Crystal	Symmetry	Theory	Remark	Result
strontium selenogallate (SrGa2Se4)	Cccm, #66	DFT-PBE	-	magnetic moment 0.00 μB/atom
RbH2SI	Pmma	rev-vdW-DF2	-	heat of formation -0.66 eV/atom
TiTa2Tc	F-43m, #216	r2SCAN+rVV10	-	average volume per atom 16.3 Å³ per atom
Cs2Fe2O3F2	R-3c	DFT (r2SCAN)	-	magnetic moment 0.00 μB/atom
NaPbLuO4	Pmc2_1, #26	DFT (r2SCAN)	-	average volume per atom 13.2 Å³ per atom
GdWB2	Pnma	DFT (r2SCAN)	-	shear elastic modulus 121 GPa; Young's modulus E 300 GPa
Li2MnTeSe	I2_12_12_1, #24	a study of an altermagnet's splitting in HSE06 (with r2SCAN's k-mesh correction)	from a coarse k-mesh	average altermagnetic spin splitting (HSE06) 0.096 eV
Na3(HSO4)(SO4)·H2O	P1	DFT (r2SCAN)	-	heat of formation -1.63 eV/atom
half-Heusler MnNiSb	-	DFT (r2SCAN)	-	shear elastic modulus 56 GPa; Young's modulus E 144 GPa
antifluorite beryllium carbide	-	r2SCAN+rVV10, harmonic	-	lowest zone-center optical phonon frequency from r2SCAN (imaginary modes shown as negative) 646 1/cm; highest Γ-point phonon frequency without LO-TO splitting (r2SCAN) 713 1/cm; softest cell-doubling zone-boundary phonon in r2SCAN (imaginary frequencies given as negative) 403 1/cm; frequency of the most unstable phonon mode from r2SCAN (negative, or 0 if all modes are stable) 0 1/cm; highest r2SCAN phonon frequency 986 1/cm; mean vibrational frequency from the r²SCAN functional 627 1/cm
K2O3(ClO4)	Pmn2_1, #31	DFT-PBEsol	the magnetic order is undecided	magnetic moment 0.00 μB/atom
NaAg(CN)2	C2/c, #15	hybrid DFT (HSE06)	-	magnetic moment 0.00 μB/atom
Li3ScP2	P-3m1, #164	DFT (r2SCAN)	-	heat of formation -1.07 eV/atom
LiRhH3	Pm-3m, #221	DFT (r2SCAN)	-	heat of formation -0.37 eV/atom
WNi3	P6_3/mmc, #194	DFT (r2SCAN)	-	average volume per atom 11.6 Å³ per atom
ScZrVF9	P2/m, #10	r2SCAN+U	-	calculated electronic band gap 0.00 eV